First-principles data

r2SCAN+SOC run on RuSiZn2 (P6_3/mmc), (10-10)-oriented surface, 3.4 Å thick film (remark: doubtful) finished: near-Fermi-level density of states (DOS, window half-width ≈ 0.2 eV) = 0.405 states/eV per atom
DFT (LDA) run on ZrTiMo2C4 (C2/m), (010) surface, 7.7 Å film finished: near-Fermi-level density of states (DOS, window half-width ≈ 0.2 eV) = 0.557 states/eV per atom
r2SCAN-L run on AlCaF6 (Fm-3m), (001)-oriented surface, 8.1 Å thick film finished: near-Fermi-level density of states (DOS, window half-width ≈ 0.2 eV) = 1.721 states/eV per atom
DFT-r2SCAN run on RuAl8 (I4/mmm), (001) surface, 7.8 Å film (remark: doubtful) finished: near-Fermi-level density of states (DOS, window half-width ≈ 0.2 eV) = 0.320 states/eV per atom